First-principles data

According to LDA, tetragonal NbPd (No. 129) has a density of states within about 0.2 eV of the Fermi level of 0.800 states/eV per atom, a mean Fermi velocity of 3.645 10⁵ m/s, an elastic constant C11 of 246.6 GPa, an elastic constant C12 of 263.0 GPa, an elastic constant C13 of 168.3 GPa and an elastic constant C33 of 327.8 GPa. According to PBEsol, chalcopyrite ZnSiAs2 (I-42d) (at 2 GPa) has a volume of 20.8 Å³/atom.